Calculated properties

Within r²SCAN, magnesium-doped CuGaO2 with a dopant concentration of 10^18 cm⁻³, annealed at 600 °C after growth at 910 °C, an anion share of 0.7, a copper share of 0.5 and a hydrogen partial pressure of 10^0 bar (remark: hydrogen from H2 or its compound with the anion, whichever gives it the lower chemical potential; in holes, at the solubility limit) is found to have a log₁₀(doping limit/cm⁻³) of 21.27.